DFT results

compound; symmetry; method; result
Dy2OS2; P21/c; r²SCAN; "shear modulus 48 GPa; elastic modulus (E) 124 GPa"
Na2BeI4; Pnma; r²SCAN; "pressure derivative of the average refractive index (dn/dP) 46.96 10⁻³ per GPa; largest stress-optical coefficient 14.44 per TPa; maximum M2 (longitudinal acoustic mode) 60.33 10⁻¹⁵ s³/kg; maximum Brillouin figure of merit n⁷p²/(ρv) 335.1 10⁻⁹ m² s/kg"
wurtzite-derived Mg2SbN3; Cmc21; r²SCAN; me* 0.25 mₑ
Rb2NaAlSb2; Ibam; r²SCAN+rVV10; calculated minimum direct band gap 1.60 eV